Computed values

Compound; Symmetry; Functional; Remark; Energy of mixing from Tl3AsS3 and Tl3AsSe3 in the R3m structure [meV/atom]
Tl3AsSeS2; Cm; HSE06; doubtful: it includes the strain energy of another functional's geometry; -0.628